DFT results

Crystal	Space group	System	Method	Remark	Result	experiment
Hf3Si8Zr	Cm, No. 8	-	PBE	doubtful: it includes the strain energy of another functional's geometry	E_f -0.59 eV atom⁻¹	-
BiLa2O6Ti	R3, No. 146	-	LAK	-	largest local magnetic moment (spin contribution) 0.353 Bohr magnetons	-
FeNi3	R-3m, No. 166	at 3 GPa	PBEsol	-	electronic density of states near the Fermi level (within about 0.2 eV) 1.212 states/eV per atom; average Fermi velocity 2.697 10⁵ m/s; near-E_F spin polarization -62.01 %; largest local magnetic moment (spin contribution) 2.325 Bohr magnetons	FeNi3 (Cu3Au type (L1_2), Pm-3m) at ambient pressure: ordered moment 2.97 μB (for Fe, 298 K, neutron diffraction and magnetization)
AgGeLa3S7	P6_3, No. 173	(0001) in-plane biaxial strain of -1%	HSE06@PBE	-	calculated E_g 3.41 eV	unstrained AgGeLa3S7 (hexagonal, P63): band gap 2.5 eV
As5Ga2In4P	C2, No. 5	(001) in-plane biaxial strain of -0.75%	PBE	-	strain energy E_s 0.771 meV/atom; avg. in-plane stress (+ = tension) -0.612 GPa	-
orthorhombic NaO3Ta	Pnma, No. 62	at 2 GPa	PBEsol	-	calculated E_g 2.72 eV	NaO3Ta (orthorhombic, Pnma) at ambient pressure: band gap 4.1 eV (direct)
C3Nb2Ta	C2/m, No. 12	C2/m ordering	r2SCAN	doubtful: it includes the strain energy of another functional's geometry	energy relative to the Immm ordering -0.217 meV/atom	-
S3W	P6/mmm, No. 191	-	r2SCAN	-	volume 27.6 A^3/atom	-
MoW7	P-4m2, No. 115	uniaxial strain ∥ [001]: +0.8%	GFN1-xTB (tight binding)	-	strain energy E_s 1.855 meV/atom; uniaxial stress (tension positive) 3.946 GPa	-
SSeSn2	R-3m, No. 166	at 0.5 GPa	PET-OMat-S (machine-learned potential)	-	volume 26.1 A^3/atom	-
Cd2Zn3SeTe4	R3m	-2.4% uniaxial strain along [1-100], other dimensions held	PBEsol	-	hole eff. mass (directional harmonic avg.) 0.226 m_0; strain energy E_s 4.595 meV/atom; uniaxial stress (tension positive) -1.942 GPa	-
CuGaO2	P3m1, No. 156	-	WC	-	magnetic moment 0.04 μ_B/atom	-